Computed values

Calculations on ZnSiN2 (R-3m) (+3% uniaxial strain along [1-100]) with GGA-PBEsol yield a calculated direct gap E_g,dir of 2.593 eV.

With PBEsol0, we obtain for AlBN2 (P-4m2) a calculated direct gap E_g,dir of 4.995 eV.